4H-SiC [P63mc], Al on Si's site next to interstitial F, on the hexagonal site of Si, net spin 1 μB at charge -1 and 0 μB at charge -2
functional: DD-r2SCAN
remark: one charge is never the lowest (negative U); the pair isn't bound at some charges; from an extrapolated curve; such barriers missed their lab check, and real ones can be far lower
Marcus barrier for conduction-band electron capture by the -1 charge state: 0.43 eV
hole capture barrier E<sub>b</sub> (classical, CCD, initial charge state q = -2): 0.18 eV
Marcus barrier for valence-band hole capture by the -2 charge state: 0.03 eV